clean Ge(111)-2×2 adatom surface, neutral Se atom on Ge's site, cell cross-section 1.66 nm² parallel to the surface
functional: HSE06-D3(BJ)//r2SCAN+rVV10
remark: r2SCAN+rVV10 missed its lab check; includes a rearrangement of the surface
E_seg (layer 6 → layer 1, site beneath an adatom), negative if favorable: -1.97 eV